diamond-cubic Ge (Fd-3m), B on Ge's site next to S on Ge's site, at the measured lattice, charge 0, spin 1/2, about Cs symmetry, nucleus: Ge with 4 Ge at 2.42 to 2.44 Å, 2.42 Å from the atom with the most spin
functional: HSE06
remark: rough, as it's sensitive to the k-mesh; the isotropic part lacks core polarization
⁷³Ge A-tensor principal component with the smallest absolute value: -2.27 MHz
germanium-73 hyperfine tensor eigenvalue with the middle absolute value: -3.15 MHz
principal component of A(⁷³Ge) with the largest absolute value: -8.50 MHz